With r2SCAN on HSE06 geometries, we obtain for a vacancy of Hf next to a vacancy of O in HfO2 in Pca21 (charge -1, spin 1/2, on the O site with 3 Hf at a mean 2.10 Å, about C1 symmetry, nucleus: Hf with 7 O at 2.06 to 2.25 Å, 3.79 Å from the atom with the most spin) (remark: this charge is never the stable one; the electron may be partly the host's own; the isotropic part lacks core polarization) an A_iso(¹⁷⁷Hf) of -7.33 MHz and an axial part (A∥ − A_iso)/2 of the ¹⁷⁷Hf hyperfine tensor of 1.16 MHz.